Computed values

crystal	theory	remark	shortest interfacial I–Cu bond, adsorbate I to surface Cu [Å]	shortest interfacial B–Cu bond, adsorbate B to surface Cu [Å]	longest iodine-boron bond length in the adsorbate [Å]
BI2_ads on copper (111)	rev-vdW-DF2	some starts fell apart, so it may be short-lived	2.75	2.08	2.29